Computed values

ordered Hg0.5Zn0.5Te [R3m, rhombohedral], (11-20) face, 11.3 Å slab by PET-MAD-S 1.6 (machine-learned potential) → surface energy 0.23 J/m^2
TiPdAlAs [Pmn21], (100) surface, 9.0 Å film by DFT-LDA → density of states within about 0.2 eV of the Fermi energy 0.780 states/eV per atom